Simulation summary

the Fe_Ti–V_O defect complex at the 180° (100) domain wall in tetragonal BaTiO3 (SrTiO3-clamped a and b, pair at (0.5, 0.5, 0.5) and (0, 0.5, 0.5) of nonpolar parent cell, total charge +1, DW area 65 Å²/pair, moving DW kept flat) was studied in LDA on r²SCAN+rVV10 geometries (remark: not checked against measurements; may not be converged with the cell's length), where its E_b of the pristine domain wall (same wall area) equals 0.378 eV.